Neutral Ge on the Ti site in HfTiGe (P4/nmm, no. 129) (24-atom cell, from the pure elements) was studied in r2SCAN, where its formation energy equals 0.52 eV.

Within r2SCAN, neutral antisite P on the Si sublattice (P_Si) in Y4SiPTe2 (P2/m) (32-atom supercell, elemental reference states) is found to have a formation energy of -1.93 eV.

A neutral La-on-Sr antisite in Sr2LaSbO6 (P21/c) (40-atom cell, from the pure elements) was studied in PBEsol (remark: doubtful: the cell isn't fully relaxed), where its formation energy equals 0.49 eV.

A neutral Se-site vacancy (site 3 of 6) in NbMo$_{3}$Se$_{6}$Te$_{2}$ (P3m1, no. 156) (36-atom cell, from the pure elements) was studied in MS-B86bl (remark: doubtful: it includes the strain energy of another functional's geometry), where its formation energy equals 2.80 eV.

Neutral Pt on the Sn site (next to 6 Pd and 3 Pt) in PdPtSn (P31m, no. 157) (27-atom cell, from the pure elements) was studied in r2SCAN, where its formation energy equals 1.87 eV.

Within r²SCAN+D3(BJ), a neutral N vacancy (next to 2 Mo and 4 Nb) in NbMoN2 (Pmma) (32-atom cell, from the pure elements) (remark: doubtful: it includes the strain energy of another functional's geometry) is found to have a formation energy of 3.01 eV.

Within r2SCAN, neutral Ir on the Al site in Zr$_{2}$Ir$_{2}$NiCuAl$_{2}$ (P$\bar{4}$m2, no. 115) (32-atom cell, from the pure elements) is found to have a formation energy of 1.50 eV.

A neutral C-site vacancy (next to 3 Mo and 1 Si) in MoSi$_{2}$C$_{3}$ (P6$_{3}$mc, no. 186) (48-atom cell, from the pure elements) was studied in PET-MAD-S 1.6 (machine-learned potential), where its formation energy equals 0.70 eV.

Within mBEEF, a neutral P-site vacancy (next to 2 Al and 2 In) in In$_{2}$Al$_{3}$P$_{5}$ (I$\bar{4}$m2, no. 119) (30-atom cell, from the pure elements) is found to have a formation energy of 3.76 eV.

Within r2SCAN, neutral Zn on the Ir site in YIrZn$_{4}$ (F$\bar{4}$3m, no. 216) (24-atom cell, from the pure elements) is found to have a formation energy of 2.88 eV.

A neutral S-site vacancy (next to 1 Mo and 2 Zr) in a sheet of ZrWMoS$_{6}$ (27-atom cell, from the pure elements) was studied in MACE-MPA-0 (machine-learned potential), where its formation energy equals 2.35 eV.

Within PET-OMat-S (machine-learned potential), neutral Ir on the Cr site in CrIr$_{3}$ (P6$_{3}$/mmc, no. 194) (24-atom cell, Ir-rich) is found to have a formation energy of 0.36 eV.

Within r2SCAN, a neutral Hf-on-Ti antisite in Hf2Ti2Al3 (Cmmm) (28-atom cell, from the pure elements) is found to have a formation energy of 0.05 eV.

A neutral Co-site vacancy (next to 1 Co and 7 Sn) in Co$_{3}$Sn$_{4}$ (R$\bar{3}$m, no. 166) (28-atom cell, Sn-rich) was studied in PET-OMat-S (machine-learned potential), where its formation energy equals 0.46 eV.

A neutral Se-site vacancy (next to 1 Mo and 2 Ti) in a sheet of Ti$_{2}$ZrMoSe$_{8}$ (24-atom cell, from the pure elements) was studied in PBEsol, where its formation energy equals 1.59 eV.

A neutral Ag interstitial in Ag3CuIn8 (P422) (24-atom cell, from the pure elements) was studied in HSE06 (remark: doubtful: it includes the strain energy of another functional's geometry), where its formation energy equals 0.94 eV.